Calculated properties

Ba2AgLiTe2F2 (space group No. 115) was studied in DD-r2SCANH, where its calculated bandgap energy equals 3.5 eV.
Within MACE-MPA-0 (machine-learned potential), Pd6MnAl (space group No. 123) is found to have a ΔHf of -0.4 eV atom⁻¹.
Within r2SCAN, MoCo5 (space group Cmmm) is found to have a B0 of 208 GPa.
Within HSE06, Al5Ga2P4As3 (space group No. 160) (biaxial ε∥ = +0.5%, (10-10) plane) is found to have a calculated bandgap energy of 1.9 eV.
K3BBi2 (space group No. 15) was studied in PBEsol, where its calculated bandgap energy equals 0.7 eV.
Within PBEsol, CoWSb2 (space group P63/mmc) is found to have a ΔHf of 0.2 eV atom⁻¹.
Within LDA, GaIn3P3As (space group No. 38) (remark: doubtful: it includes the strain energy of another functional's geometry) is found to have a ΔHf of -0.2 eV atom⁻¹.
Within PBEsol, Y4SiGeTe2 (space group No. 65) is found to have a D(E) averaged from about 0.4 eV below to about 0.4 eV above EF of 0.309 states/eV per atom and an E − E(P2/m ordering) of 77.96 meV atom⁻¹.
Within r2SCAN+rVV10+SOC, C5RuSe5 (space group No. 15) (at p = 8 GPa) is found to have an effective mass of electrons of 0.67 m₀.
Zn3Be2Mg2S7 (space group No. 8) was studied in PBEsol, where its effective mass of electrons equals 0.24 m₀.
GaFe6Si (space group No. 187) was studied in LDA, where its magnetic moment per atom equals 1.3 μ_B/atom.
Within r2SCAN, TaU2 (space group No. 139) is found to have a volume per atom of 20 Å3/atom.